## Hf5NbRu6 (#71)
DFT-PBEsol results
DOS near EF (about ±0.4 eV): 0.510 states/eV per atom
G_Hill: 95.52 GPa
polycrystalline Young's modulus (Hill): 250.3 GPa
Poisson's ratio (Hill): 0.310
longitudinal sound velocity vl (polycrystalline): 5.070 km/s
transverse sound velocity vt of the polycrystalline aggregate: 2.661 km/s

## VMo3Ge5Si3 (#6)
DFT-PBEsol results
DOS near EF (about ±0.4 eV): 0.266 states/eV per atom

## TaNb2Mo3 (#35), Zr_Ta defect, substitution level 1/4
SCAN+rVV10 results
DOS near EF (about ±0.4 eV): 0.749 states/eV per atom

## lanthanum cobalt oxide (LaCoO3) (#62), Cl_O defect (site 1 of 2), Cl doping level: 4.17%
DFT-r2SCAN results
DOS near EF (about ±0.4 eV): 0.313 states/eV per atom
spin polarization ratio near the Fermi energy: -38.97 %
total spin magnetic moment of the cell: 15.6 μ_B
largest atomic spin magnetic moment: 2.638 μ_B

## In2PSb (P3m1), Se substituting for P, 1 in 9
DFT-HSE06 results
DOS near EF (about ±0.4 eV): 0.119 states/eV per atom

## Ti2Nb4CN5 (P1), O substituting for N (site 1 of 5), 1 in 15
DFT-PBEsol results
DOS near EF (about ±0.4 eV): 0.419 states/eV per atom

## LaCu6In6 (#12), Sn_In defect (site 2 of 3), substitution level 1/12
HSE12 results
DOS near EF (about ±0.4 eV): 0.218 states/eV per atom

## ScTi2Ir9 (#123)
BLYP results
DOS near EF (about ±0.4 eV): 0.841 states/eV per atom

## Fe5Al8 (I-43m), Au substituting for Fe (12-fold site), 1 in 10
DFT-PBEsol results
DOS near EF (about ±0.4 eV): 0.544 states/eV per atom
spin polarization ratio near the Fermi energy: -50.73 %
total spin magnetic moment of the cell: 12.66 μ_B
largest atomic spin magnetic moment: 1.861 μ_B

## Sr2CaCu2 (#127)
DFT-r2SCAN results
DOS near EF (about ±0.4 eV): 0.623 states/eV per atom

## TiTe2 (R-3m), neutral Te vacancy, 36-atom cell
rVV10 results
remark: doubtful: it relaxed to a cell whose proportions differ from the given one's by over 8%
DOS near EF (about ±0.4 eV): 0.594 states/eV per atom

## Pt4Zn3Al (#69)
DFT-PBEsol results
DOS near EF (about ±0.4 eV): 0.224 states/eV per atom